## Ba6Hf5S16 (I4/mmm)
r2SCAN with spin–orbit coupling results
remark: The undoped crystal's own electrons and holes change the coefficient by 10 μV/K or more up to 10¹⁹ per cm³ at 900 K, and the second set's often at heavier doping and lower temperature too. Those values, of which some even have their sign reversed, hang on the gap, and on giving electrons and holes the same relaxation time. r2SCAN usually makes a gap too narrow. HSE06 gives these bands a gap of 1.32 eV
intrinsic Seebeck coefficient at 600 K: -512 μV/K
intrinsic Seebeck coefficient at 900 K: -343 μV/K